Calculated properties

La4MgIn (C2/m) by r2SCAN meta-GGA -> ρλ figure of merit along the worst transport axis 28.7 ×10⁻¹⁶ Ω m², degree of spin polarization of the current 0.0 %
Y6C2NSe3 (C2/m) by r2SCAN meta-GGA -> NN Y–C separation 2.53 angstrom, NN Y–N separation 2.53 angstrom, NN Y–Se separation 2.90 angstrom
Pu3Ir4P4 (Immm) by r2SCAN meta-GGA -> magnetic moment 0.48 μB/atom
Ca2Ni3PtP4 (P-4m2) by r2SCAN meta-GGA -> bare intraband plasma frequency ħω_p 3.75 eV, minimum unscreened ħω_p over polarizations 3.10 eV, energy of the lowest-lying plasmon 18.35 eV, localised surface plasmon Q factor (−ε1/ε2) for 633 nm light 0.44, solar absorptance of an opaque sample 43 %, visible light transmission (VLT) through a 10 nm film 38 %
La3Cu2Zn2As4 (P-3m1) by r2SCAN meta-GGA -> NN Cu–As separation 2.41 angstrom, NN Zn–As separation 2.49 angstrom, NN La–As separation 3.13 angstrom, NN La–Cu separation 3.21 angstrom
ScZrN2 (R-3m) by r2SCAN meta-GGA -> ε″ (interband, 3 eV) 2.2, ε″ (interband, 5 eV) 5.4
W3Mo (Cmmm) by r2SCAN meta-GGA -> L* (CIELAB colour) 80, CIE 1976 a* coordinate -1, CIE 1976 b* coordinate 3, C* 3
GaBr2F (Pnna) by r2SCAN+rVV10 -> mh* along a 1.7 m0, m*h,b 2.6 m0, hole effective mass along the c axis 6.3 m0
Sc6RhAg5 (Cmmm) by r2SCAN meta-GGA -> bare intraband plasma frequency ħω_p 4.47 eV, minimum unscreened ħω_p over polarizations 3.96 eV, energy of the lowest-lying plasmon 11.34 eV, localised surface plasmon Q factor (−ε1/ε2) for 633 nm light 0.47, solar absorptance of an opaque sample 41 %, visible light transmission (VLT) through a 10 nm film 54 %
Y5Pd4Zn (P4/mmm) by r2SCAN meta-GGA -> heat of formation -0.79 eV/atom
CaY4Ag5 (P4/mmm) by r2SCAN meta-GGA -> bare intraband plasma frequency ħω_p 4.47 eV, minimum unscreened ħω_p over polarizations 3.88 eV, energy of the lowest-lying plasmon 11.26 eV, localised surface plasmon Q factor (−ε1/ε2) for 633 nm light 0.80, solar absorptance of an opaque sample 36 %, visible light transmission (VLT) through a 10 nm film 56 %
Sc5Te6 (C2/m) by r2SCAN+rVV10 -> ρλ figure of merit along the worst transport axis 23.1 ×10⁻¹⁶ Ω m²
BaCa3Al8 (P3m1) by r2SCAN meta-GGA -> energy width ΔE of the hyperbolic window 0.00 eV, interband ε2 averaged over 800–2500 nm 46
TlMoH2Cl8 (P-1) by HSE06 hybrid DFT -> calculated minimum vertical gap between the valence and conduction bands 1.42 eV
TlCuZrTe2S (Cmcm) by r2SCAN+rVV10 -> sulfur electric field gradient (Vzz) 3.20 ×10²¹ V/m², S quadrupolar asymmetry parameter ηQ 0.06, size of the S NMR quadrupolar coupling CQ 5.37 MHz, highest S NQR frequency 2.69 MHz
Co5Ge7 (I4mm) by r2SCAN meta-GGA -> Fermi-level density of states 0.30 per eV per atom
YMgAu6 (C2/m) by r2SCAN meta-GGA -> ħω_p 5.88 eV, root-mean-square Fermi velocity 8.74 ×10⁵ m/s, interconnect figure of merit ρλ 12.9 ×10⁻¹⁶ Ω m², ωp,min 5.37 eV, max. plasma freq. 6.19 eV, resistivity scaling figure of merit ρλ for the best axis 11.6 ×10⁻¹⁶ Ω m²
LaAl8 (I4/mmm) by r2SCAN meta-GGA -> heat of formation -0.06 eV/atom
Ni6SnSb (Pmm2) by r2SCAN meta-GGA -> Fermi-level density of states 0.63 per eV per atom
Ba7BiTe5 (Cmcm) by r2SCAN+rVV10 -> average net Bader charge per Ba atom 1.30 e, average net Bader charge per Bi atom -1.90 e, average net Bader charge per Te atom -1.44 e
LaMgAgSi2 (I-4m2) by r2SCAN meta-GGA -> calculated electronic band gap 0.00 eV
C5H6O4Zn (P2/c) by r2SCAN+rVV10 -> elastic stiffness constant C11 43.5 GPa, elastic stiffness constant C12 15.4 GPa, elastic stiffness constant C13 18.8 GPa, elastic stiffness constant C22 44.8 GPa, elastic stiffness constant C23 7.7 GPa, elastic stiffness constant C33 30.5 GPa
AgMgVO4 (I-4) by r2SCAN meta-GGA -> average net Bader charge per Ag atom 0.70 e, average net Bader charge per Mg atom 1.76 e, average net Bader charge per V atom 2.25 e, average net Bader charge per O atom -1.18 e
Ca2Zn5In (Cmcm) by r2SCAN meta-GGA -> ε1 at 633 nm -11, Im(ε) at 633 nm 15
NaBaIrF6 (P312) by r2SCAN meta-GGA -> energy above hull (E_hull) 51 meV per atom, energy of cohesion 4.50 eV/atom, ρ 5.10 g/cc, E_form (SOC) -2.790 eV/atom
Ca4Ir7As6 (Im-3m) by r2SCAN meta-GGA -> calcium electric field gradient (Vzz) 5.85 ×10²¹ V/m², Ca quadrupolar asymmetry parameter ηQ 0.00, size of the Ca NMR quadrupolar coupling CQ 5.77 MHz, highest Ca NQR frequency 1.24 MHz, arsenic electric field gradient (Vzz) 3.08 ×10²¹ V/m², As quadrupolar asymmetry parameter ηQ 0.00
La2RhGa2 (C2/m) by r2SCAN meta-GGA -> heat of formation -0.77 eV/atom
TiTa5W6 (Immm) by r2SCAN meta-GGA -> partial DOS of Ti 3d states at EF per eV and Ti atom 1.17, partial DOS of Ta 5d states at EF per eV and Ta atom 0.51, partial DOS of W 5d states at EF per eV and W atom 0.90
Sn (Fm-3m) by r2SCAN meta-GGA -> reflectance trough wavelength 690 nm, dip reflectivity R_dip 74 %
Cu4ZnGe (Cmcm) by r2SCAN meta-GGA -> size of the Ge NMR quadrupolar coupling CQ 29.8 MHz, highest Ge NQR frequency 4.82 MHz
PaFe2B6 (Immm) by r2SCAN meta-GGA -> ħω_p 2.72 eV, root-mean-square Fermi velocity 2.78 ×10⁵ m/s, interconnect figure of merit ρλ 20.0 ×10⁻¹⁶ Ω m², ωp,min 2.66 eV, max. plasma freq. 2.75 eV, resistivity scaling figure of merit ρλ for the best axis 19.2 ×10⁻¹⁶ Ω m²
FrTl2Cl3 (I4/mmm) by r2SCAN+rVV10 -> volume per atom 36.4 Å3/atom